Simulation summary

Compound  Space group  Method  Total magnetic moment per atom [μ_B/atom]
cesium mercury chloride CsHgCl3  No. 25  r2SCAN+rVV10  0.00
Ti3P  I-4  DFT-r2SCAN  0.00
BaAl2Te4  P4/nbm  r2SCAN+rVV10  0.00
magnesium indium telluride MgIn2Te3  No. 139  r2SCAN+rVV10  0.00
NiCuZn intermetallic  No. 107  DFT-PBEsol  0.00
cesium rubidium palladium telluride CsRbPd2Te4  No. 166  r2SCAN+rVV10  0.00
cesium barium cerium oxide Cs2BaCeO4  No. 12  DFT-r2SCAN  0.00
Y2Br3Cl3  No. 146  r2SCAN+rVV10  0.00
NaMgHgBi  F-43m  DFT-r2SCAN  0.00
hafnium oxysulfide  No. 198  DFT-r2SCAN  0.00
ThV2O6(SeO3)  No. 57  DFT-r2SCAN  0.00
TiMoO2(PO4)2  No. 15  r2SCAN+rVV10  0.00
sodium iridium sulfide NaIrS  No. 198  DFT-r2SCAN  0.00
rubidium tin oxide Rb2Sn2O3  No. 166  r2SCAN+rVV10  0.00
CeTh2O4Se2  No. 139  DFT-r2SCAN  0.00
cesium copper sulfide CsCuS2  No. 63  r2SCAN+rVV10  0.00